First-principles data

Q: What does AMSET without the carriers' screening of phonons (r2SCAN's bands fitted to HSE06's, with spin-orbit coupling) give for KGaSb4 (space group Pnma)?
A: The ratio of POP to total scattering rate for holes in the pristine crystal at T = 600 K is 87 %, the ratio of the maximum p-type power factor along the best axis to the worst-axis power factor at the same carrier concentration (AMSET, 600 K) is 69.6, the peak thermoelectric power factor (PF) for holes along the most favorable axis calculated with AMSET at 600 K is 26.6 μW/(cm K²), the hole conductivity σp from AMSET (10¹⁹ holes/cm³, 600 K) is 89 S/cm and the μh (p = 10¹⁹ cm⁻³, 600 K, AMSET) is 56 cm²/(V s).

Q: What does AMSET without the carriers' screening of phonons (r2SCAN's bands fitted to HSE06's, with spin-orbit coupling) give for BiZnO3 (space group R3)?
A: The ratio of POP to total scattering rate for holes in the pristine crystal at T = 600 K is 95 %, the ratio of the maximum p-type power factor along the best axis to the worst-axis power factor at the same carrier concentration (AMSET, 600 K) is 1.5, the peak thermoelectric power factor (PF) for holes along the most favorable axis calculated with AMSET at 600 K is 4.3 μW/(cm K²), the hole conductivity σp from AMSET (10¹⁹ holes/cm³, 600 K) is 2 S/cm and the μh (p = 10¹⁹ cm⁻³, 600 K, AMSET) is 1 cm²/(V s).

Task: estimate the AMSET without the carriers' screening of phonons (r2SCAN's bands fitted to HSE06's, with spin-orbit coupling) result for the silver zinc gallium oxide AgZn2GaO4 (space group No. 121).
Answer: ratio of POP to total scattering rate for holes in the pristine crystal at T = 600 K 85 %, ratio of the maximum p-type power factor along the best axis to the worst-axis power factor at the same carrier concentration (AMSET, 600 K) 3.4, peak thermoelectric power factor (PF) for holes along the most favorable axis calculated with AMSET at 600 K 4.2 μW/(cm K²), hole conductivity σp from AMSET (10¹⁹ holes/cm³, 600 K) 1 S/cm and μh (p = 10¹⁹ cm⁻³, 600 K, AMSET) 1 cm²/(V s)

Task: estimate the AMSET without the carriers' screening of phonons (r2SCAN's bands fitted to HSE06's, with spin-orbit coupling) result for aluminium selenide (space group No. 9).
Answer: ratio of POP to total scattering rate for holes in the pristine crystal at T = 600 K 92 %, ratio of the maximum p-type power factor along the best axis to the worst-axis power factor at the same carrier concentration (AMSET, 600 K) 32.0, peak thermoelectric power factor (PF) for holes along the most favorable axis calculated with AMSET at 600 K 12.4 μW/(cm K²), hole conductivity σp from AMSET (10¹⁹ holes/cm³, 600 K) 4 S/cm and μh (p = 10¹⁹ cm⁻³, 600 K, AMSET) 2 cm²/(V s)

Task: estimate the AMSET without the carriers' screening of phonons (r2SCAN's bands fitted to HSE06's, with spin-orbit coupling) result for the mercury beryllium telluride HgBeTe2 (space group No. 122).
Answer: ratio of POP to total scattering rate for holes in the pristine crystal at T = 600 K 97 %, ratio of the maximum p-type power factor along the best axis to the worst-axis power factor at the same carrier concentration (AMSET, 600 K) 1.0, peak thermoelectric power factor (PF) for holes along the most favorable axis calculated with AMSET at 600 K 11.5 μW/(cm K²), hole conductivity σp from AMSET (10¹⁹ holes/cm³, 600 K) 37 S/cm and μh (p = 10¹⁹ cm⁻³, 600 K, AMSET) 23 cm²/(V s)

Q: What does AMSET without the carriers' screening of phonons (r2SCAN's bands fitted to HSE06's, with spin-orbit coupling) give for BaAgTeF (space group No. 129)?
A: The ratio of POP to total scattering rate for holes in the pristine crystal at T = 600 K is 99 %, the ratio of the maximum p-type power factor along the best axis to the worst-axis power factor at the same carrier concentration (AMSET, 600 K) is 500.8, the peak thermoelectric power factor (PF) for holes along the most favorable axis calculated with AMSET at 600 K is 4.1 μW/(cm K²), the hole conductivity σp from AMSET (10¹⁹ holes/cm³, 600 K) is 11 S/cm and the μh (p = 10¹⁹ cm⁻³, 600 K, AMSET) is 7 cm²/(V s).

Q: What does AMSET without the carriers' screening of phonons (r2SCAN's bands fitted to HSE06's, with spin-orbit coupling) give for chalcopyrite MgSnAs2?
A: The ratio of POP to total scattering rate for holes in the pristine crystal at T = 600 K is 91 %, the ratio of the maximum p-type power factor along the best axis to the worst-axis power factor at the same carrier concentration (AMSET, 600 K) is 1.0, the peak thermoelectric power factor (PF) for holes along the most favorable axis calculated with AMSET at 600 K is 22.9 μW/(cm K²), the hole conductivity σp from AMSET (10¹⁹ holes/cm³, 600 K) is 52 S/cm and the μh (p = 10¹⁹ cm⁻³, 600 K, AMSET) is 32 cm²/(V s).

Task: estimate the AMSET without the carriers' screening of phonons (r2SCAN's bands fitted to HSE06's, with spin-orbit coupling) result for the zinc indium tin phosphide ZnIn2SnP4 (space group No. 121).
Answer: ratio of POP to total scattering rate for holes in the pristine crystal at T = 600 K 89 %, ratio of the maximum p-type power factor along the best axis to the worst-axis power factor at the same carrier concentration (AMSET, 600 K) 1.0, peak thermoelectric power factor (PF) for holes along the most favorable axis calculated with AMSET at 600 K 44.4 μW/(cm K²), hole conductivity σp from AMSET (10¹⁹ holes/cm³, 600 K) 69 S/cm and μh (p = 10¹⁹ cm⁻³, 600 K, AMSET) 43 cm²/(V s)

Task: estimate the AMSET without the carriers' screening of phonons (r2SCAN's bands fitted to HSE06's, with spin-orbit coupling) result for Sr4BiNTe (space group No. 107).
Answer: ratio of POP to total scattering rate for holes in the pristine crystal at T = 600 K 97 %, ratio of the maximum p-type power factor along the best axis to the worst-axis power factor at the same carrier concentration (AMSET, 600 K) 1.5, peak thermoelectric power factor (PF) for holes along the most favorable axis calculated with AMSET at 600 K 4.98 μW/(cm K²), hole conductivity σp from AMSET (10¹⁹ holes/cm³, 600 K) 24 S/cm and μh (p = 10¹⁹ cm⁻³, 600 K, AMSET) 15 cm²/(V s)

Q: What does AMSET without the carriers' screening of phonons (r2SCAN's bands fitted to HSE06's, with spin-orbit coupling) give for Al2SiTe (space group No. 122)?
A: The ratio of POP to total scattering rate for holes in the pristine crystal at T = 600 K is 87 %, the ratio of the maximum p-type power factor along the best axis to the worst-axis power factor at the same carrier concentration (AMSET, 600 K) is 1.2, the peak thermoelectric power factor (PF) for holes along the most favorable axis calculated with AMSET at 600 K is 34.3 μW/(cm K²), the hole conductivity σp from AMSET (10¹⁹ holes/cm³, 600 K) is 65 S/cm and the μh (p = 10¹⁹ cm⁻³, 600 K, AMSET) is 40 cm²/(V s).

Task: estimate the AMSET without the carriers' screening of phonons (r2SCAN's bands fitted to HSE06's, with spin-orbit coupling) result for CdGaSbTe (space group No. 160).
Answer: ratio of POP to total scattering rate for holes in the pristine crystal at T = 600 K 90 %, ratio of the maximum p-type power factor along the best axis to the worst-axis power factor at the same carrier concentration (AMSET, 600 K) 1.4, peak thermoelectric power factor (PF) for holes along the most favorable axis calculated with AMSET at 600 K 24.5 μW/(cm K²), hole conductivity σp from AMSET (10¹⁹ holes/cm³, 600 K) 129 S/cm and μh (p = 10¹⁹ cm⁻³, 600 K, AMSET) 81 cm²/(V s)

Task: estimate the AMSET without the carriers' screening of phonons (r2SCAN's bands fitted to HSE06's, with spin-orbit coupling) result for KSi (space group I41/acd).
Answer: ratio of POP to total scattering rate for holes in the pristine crystal at T = 600 K 97 %, ratio of the maximum p-type power factor along the best axis to the worst-axis power factor at the same carrier concentration (AMSET, 600 K) 1.7, peak thermoelectric power factor (PF) for holes along the most favorable axis calculated with AMSET at 600 K 1.5 μW/(cm K²), hole conductivity σp from AMSET (10¹⁹ holes/cm³, 600 K) 2 S/cm and μh (p = 10¹⁹ cm⁻³, 600 K, AMSET) 1 cm²/(V s)